{"formula": "model SiOCH: methylated a-SiO2, 2.8 Si-CH3 nm⁻², 1.4 OH nm⁻²", "case": "dicarbonyl(cyclopentadienyl)(ethyl)ruthenium adsorbed on a full inhibitor layer of (dimethylamino)trimethylsilane (bound by SiMe3(NMe2) + H* → SiC3H9* + C2H7N; 0.7 per nm²), 1.45 nm² surface unit cell", "xc": "rev-vdW-DF2//r2SCAN+rVV10", "remark": "not checked against measurements; one patch of a glass that a learned potential made; the slab may have a lower form", "molecular adsorption energy (negative if bound) [eV]": -0.57}